the (10-10) Sn$_3$SSe$_2$ surface (space group P-3m1, no. 164) (7.2 Å thick layer) was studied in DFT-LDA, where its IP equals 5.24 eV.
Selenium on the antimony site in Al$_4$P$_2$AsSb (space group R3m, no. 160) (site fraction 1/4) was studied in DFT (PBEsol) (remark: doubtful: it includes the strain energy of another functional's geometry), where its substitution energy E$_{sub}$ equals -0.88 eV.
Within DFT (PBEsol), Zn2STe (space group R3m) is found to have an a of 4.046 Å, a length of lattice vector c of 19.86 Å, a calculated density of 5.138 g/cm³, an average nearest-neighbor distance of 2.400 Å and a separation of the closest pair of atoms of 2.309 Å.
A neutral vacancy on the chlorine sublattice (site 1 of 2) in Rb$_2$CaSnCl$_6$ (space group R3, no. 146) (cell size N$_{atoms}$ = 30) was studied in DFT (PBEsol), where its total spin magnetic moment of the cell equals 1 μB and its maximum spin magnetic moment on a single atom equals 0.323 μB.